PBEsol predicts that Ag2F6RbRh in R-3 has a formation energy of -1.53 eV per atom.

r2SCAN predicts that Mg2Cd3Se5 in I-4m2 (+1% biaxial strain in the (001) plane) has a static dielectric constant of 8.5.

r2SCAN predicts that Fe4GeSi3Y2 in Amm2 (-1.2% biaxial strain in the (001) plane) has a longest distance from Si to its first shell of neighbours of 2.238 Å and a strain normal to the (001) plane of 1.115 %.

r2SCAN predicts that CaKO4PbRb in P2/m has a static dielectric constant of 14.4.

r2SCAN predicts that L12 CrPd3 in Pm-3m (-0.5% uniaxial strain along [001]) has a net magnetic moment of 0.00 μB per atom.

HSE06 predicts that B2Nb4SeSn in P-6m2 has a formation energy of -0.72 eV per atom.

HSE06 gives Ga4NP3 in R3m a formation energy of -0.32 eV per atom.

r2SCAN predicts that As2BaCuSr in Cmc21 (remark: doubtful: it relaxed to a cell whose proportions differ from the given one's by over 8%) has a lowest optical phonon at the zone centre (negative if imaginary) of 43.13 cm⁻¹.

PET-MAD-S 1.6 (machine-learned potential) gives LaMgY in Cmcm a volume of 31.3 Å³ per atom.

PBEsol gives PbRh10Sn in C2/m (-2% uniaxial strain along [100]) (remark: without LO-TO splitting) a highest zone-center phonon frequency of 237 cm⁻¹.

HISS predicts that Mo2Ni6Ru3W in C2/m (-3.6% biaxial strain in the (001) plane) has a density of states within about 0.4 eV of the Fermi level of 0.478 states/eV per atom, an energy relative to the unstrained cell of 65.67 meV/atom and a mean in-plane stress, positive in tension of -26.01 GPa.

SevenNet-l3i5+D3(BJ) (machine-learned potential) predicts that CdFO2Sb in P21/m (-0.5% biaxial strain in the (100) plane) has an energy relative to the unstrained cell of 0.313 meV/atom and a mean in-plane stress, positive in tension of -0.646 GPa.

rVV10 gives AsPbTe2Zr2 in P-4m2 a bulk modulus of 79 GPa.

HSE06 gives Ba3InO in Pm-3m (remark: doubtful: it includes the strain energy of another functional's geometry) a formation energy of -1.26 eV per atom.

PBEsol+DMFT gives CoInSi in P21/m a largest lasting moment of a d shell in the paramagnet of 0.102 μB, a largest instantaneous moment of a d shell of 1.328 μB and a mass enhancement of the quasiparticles of 1.219.

PET-OMAD-S (machine-learned potential) predicts that AlMgSr in P4/nmm has a shear modulus (Hill average) of 16.95 GPa, a Young's modulus (Hill average) of 43.03 GPa, an elastic constant C11 of 46.20 GPa, an elastic constant C12 of 20.67 GPa, an elastic constant C13 of 25.60 GPa and an elastic constant C33 of 43.36 GPa.

LDA predicts that Ga3In2As4Sb in Imm2 has a volume of 25.4 Å³ per atom.

RPA@r2SCAN predicts that Li3Cr2MoO6 in C2/m (remark: doubtful: the cell and its end members may not have kept one structure) has an energy of mixing from LiMoO2 and LiCrO2 in the R-3m structure of 49.49 meV/atom.

PET-OMat-S (machine-learned potential) gives Sn4AsI3Br2 in C2/m a bulk modulus of 14 GPa.

LDA gives BiPSTe2 in P2/m a lowest optical phonon at the zone centre (negative if imaginary) of -86.26 cm⁻¹.

LDA predicts that AgGaSc in P-6m2 (+1.5% uniaxial strain along [1-100], other dimensions held) has a density of states within about 0.2 eV of the Fermi level of 0.723 states/eV per atom, a mean Fermi velocity of 4.306 10⁵ m/s, an energy relative to the unstrained cell of 2.503 meV/atom and a uniaxial stress, positive in tension of 3.091 GPa.

HSE06 gives Ca2GaNRh in P4/mmm (remark: without LO-TO splitting) a highest zone-center phonon frequency of 720 cm⁻¹.

PBEsol gives AlO4ScZn in R3m a mean electron effective mass of 0.40 electron masses.

PET-MAD-S 1.6 (machine-learned potential) predicts that Au2MgTi in P63/mmc has a lowest optical phonon at the zone centre (negative if imaginary) of 33.80 cm⁻¹.